DFT results

1. K4As3PH4 (P1): DFT (PBEsol) excess enthalpy over a mechanical mixture of P1 KPH and P1 KAsH 4.069 meV/atom